Crystal; Functional; Result
B for Si in plane 1 (site 4, with 3 Ti and 3 Si as neighbours) at a contact of amorphous Ti0.50Si0.50 on Si, sample 13; HSE06+SOC; "impurity segregation energy from the bulk -1.36 eV; electron SBH shift 0.171 eV"
Σ7(123) grain boundary in Mo with vacancies at both the loose and tight sites; LDA (SIESTA, on a learned potential's structure, single-ζ); specific resistance AR 0.737 fΩ m²
sulfur-substituted Σ5(210) grain boundary in copper (roomy site); r²SCAN; "grain boundary segregation energy per defect -1.26 eV; GB energy -0.41 J m-2; excess free volume 1.35 Å; specific resistance AR 0.849 fΩ m²"